First-principles data

crystal	system	method	remark	Gibbs energy of the second transition state relative to the separated reactants (Si-O breaks and 2 H transfers, 25 °C) [kJ/mol]
aqueous cleavage of the Si-O bond of SiF2-O in the ring SiF2O(SiH2O) (a cluster model of strained SiO2) by acid hydrolysis with H3O⁺	3 further explicit waters, etchant at 1 mol/L, associative path	ωB97M-V/SMD//B3LYP-D4	this method missed its lab check; in ωB97M-V/SMD it lies below a neighboring minimum, so is no barrier from that side; probably too high, as the hydronium must stay beside the bond	-1.6